{"formula": "LiAuTaCl6", "sg": "R3", "case": "at 0.5 GPa", "xc": "rev-vdW-DF2", "change in volume [%]": -2.393}